ZrO2 (space group C2/m) by GGA-PBEsol → static dielectric constant 15; vs lab value: ZrO2 (phase not stated): static permittivity = 25 (gate dielectric)
hcp Cu, (0001)-plane biaxial strain: +2% by GGA-PBE → lowest optical phonon at the zone centre (negative if imaginary) 111.1 cm⁻¹
monoclinic ordered NiGe0.5Si0.5 (space group P21) by GGA-PBE → volume 13 Å³/atom
tetragonal HfZrGe2O8 (space group I-4), external pressure of 10 GPa by PBE0@PBE → calculated band gap 6.8 eV